InAl2GaAsBi3 (Pm), at 3 GPa
functional: r2SCAN
remark: without LO-TO splitting
highest optical phonon frequency at Γ: 333 cm^-1

Al4Ga3InLa2 (Amm2)
functional: PBEsol
remark: without LO-TO splitting
highest optical phonon frequency at Γ: 293 cm^-1

Ti2AlCu (P4/mmm)
functional: MACE-MPA-0 (machine-learned potential)
remark: without LO-TO splitting
highest optical phonon frequency at Γ: 318 cm^-1

YScV2O8 (I-4)
functional: PBEsol
remark: without LO-TO splitting
highest optical phonon frequency at Γ: 826 cm^-1